First-principles data

compound; space group; case; theory; remark; highest-frequency Γ mode without LO–TO splitting [cm^-1]
CsK2BiF6; R3; at 6 GPa; PBEsol; without LO-TO splitting; 445